Calculated properties

Within r2SCAN+rVV10, CH4 on the fluorinated rutile SnO2(110) surface carrying 4.7 terminal and 4.7 bridging F atoms per nm² (undissociated, 0.78 molecules/nm²) is found to have a surface distortion energy of 0.00 eV, a deformation energy of the adsorbate of 0.00 eV, an interaction term of the adsorption energy, with adsorbate and surface in their deformed geometries of -0.17 eV, a nonlocal correlation contribution to the adsorption energy (dispersion) of -0.11 eV, a change in zero-point energy upon adsorption of 0.03 eV and a maximum harmonic frequency of the adsorbate of 3150 cm^-1. Within transition-state theory on rev-vdW-DF2//r2SCAN+rVV10, the reaction [C4H9S]* + Ru(tmm)(CO)3 → [C4H9S]Ru(tmm)(CO)2* + CO (Ru(tmm)(CO)3 = tricarbonyl(trimethylenemethane)ruthenium) at a full inhibitor layer of butanethiol (bound by BuSH + OH* → C4H9S* + H2O; 2.7 per nm²), less one molecule per cell, on amorphous TiO2 with 4.1 OH per nm² (1.46 nm² cell, gas at 10 Pa) (remark: not checked against measurements; from a constrained structure, not a true saddle; one patch of a glass that a learned potential made; with estimated vibrations) is found to have a log10(net TOF / s⁻¹) at 150 °C, without competing reactions of -5.8, a log10(net TOF / s⁻¹) at 250 °C, without competing reactions of -4.8 and a log10(net TOF / s⁻¹) at 350 °C, without competing reactions of -4.1.